First-principles data

- cubic gallium arsenide (GaAs) (space group F-43m, No. 216), Ga vacancy sitting at the As core of a Lomer edge dislocation, Burgers vector 1/2⟨110⟩, line along ⟨110⟩, glide plane (001), core structure: 5/7 ring, one defect per 16.0 Å of line: DFT-r2SCAN (remark: the crystal between the cell's cores is strongly sheared) distance of its best site from the core's centre (charge -1) 3.3 Å, excess Voronoi volume of its best site in the clean core (charge -1) -6.4 %
- cubic gallium antimonide (GaSb) (space group F-43m, No. 216), gallium vacancy in the antimony core of the 90° Shockley partial, Burgers vector 1/6⟨112⟩, line along ⟨110⟩, glide plane (111), core structure: glide set, with the double-period reconstruction, one defect per 17.3 Å of line: DFT-r2SCAN distance of its best site from the core's centre (charge -3) 1.2 Å, excess Voronoi volume of its best site in the clean core (charge -3) 2.3 %